formula	space group	functional	remark	mixing energy relative to CuPt4 and MnPt4 in the I4/m structure [meV per atom]
MnCuPt8	P4/m	mBEEF	not the ground state; doubtful: it includes the strain energy of another functional's geometry	-6.176